Simulation summary

[DFT-PBEsol] NiPt2Mg in P4/mmm, neutral Pt-on-Ni antisite (PtNi), 32-atom supercell, referenced to the pure elements: formation enthalpy = -0.30 eV